DFT results

* orthorhombic CsSnBr₃, gap: HSE06, wavelength: 589, thickness: 500: r2SCAN+rVV10 calculated E_P at the smallest direct gap 6.09 eV
* LuSCl in Pmmn, orbitals: Cl Lu S: r2SCAN+rVV10 calculated smallest direct bandgap minus fundamental bandgap of an isolated layer 0.00 eV, single-layer E_vac − E_VBM (E_vac − E_F for a metal) 7.02 eV, vacuum level offset ΔE_vac between the two sides of an isolated layer 0.00 eV, calculated E_g(monolayer) − E_g(bulk) 0.19 eV, net magnetic moment per unit area of a freestanding monolayer 0 μB per nm²
* rubidium osmium oxide (Rb₂OsO₄) in P6̄2m: r2SCAN mean sound velocity (Debye average) 2.15 km/s, maximum speed of sound in any direction 6.25 km/s, min. single-crystal sound speed (all directions) 1.46 km/s, polycrystalline specific acoustic impedance ρv_L 21.7 MRayl, minimum lattice thermal conductivity at 300 K (Cahill model) 0.62 W m⁻¹ K⁻¹
* O46 Sm30 in C2/m: HSE06 (remark: 4f levels left out) calculated band-gap energy 5.40 eV
* chromium molybdenum chloride (CrMoCl₆) in P6̄2m: r2SCAN+U magnetic moment 0.00 μB/atom
* Na2TiN2 in P42/mcm: HSEsol formation energy per atom -0.74 eV atom⁻¹
* nickel gallium vanadium selenide (NiGaV₃Se₈) in R3m: r2SCAN (remark: the magnetic order is undecided) max. atomic moment 1.54 Bohr magnetons, volume magnetization μ_0M 0.00 T, energy gain of the FM state over the most stable alternative spin configuration -2 meV per magnetic atom
* YVB4 in Cmmm: the RPA on formation and cohesion (on PBEsol's orbitals) RPA energy of formation ΔE_f -0.76 eV atom⁻¹, cohesive energy in the random-phase approximation 5.93 eV atom⁻¹
* cesium nickel oxide (Cs₂NiO₃) in Cmcm: r2SCAN+U D_calc 5.37 g/cc, formation energy ΔE_cp relative to the most competing phases 129 meV per atom
* NaNH2 in I-4: r2SCAN formation energy per atom -0.40 eV atom⁻¹ [experiment: NaNH2 (Fddd): formation enthalpy = -123.8 kJ/mol (298.15 K)]
* Yb-Mg-Ga compound Yb₄Mg₃Ga in Im3̄m: r2SCAN calculated band-gap energy 0.00 eV
* cesium platinum sulfide (CsPt₂S₃) in R3̄m: r2SCAN+rVV10 formation energy per atom -0.82 eV atom⁻¹
* LaPtAsO6 in P312: HSE06 calculated band-gap energy 4.21 eV
* As1 Ce2 O2 in P6₃/mmc: r2SCAN magnetic moment 0.00 μB/atom
* Th2S3-type Ti₂O₃: PBE calculated smallest valence-to-conduction band separation at the same k-point 0.21 eV
* MoIr6Sn in P-6m2: PBE formation energy per atom -0.11 eV atom⁻¹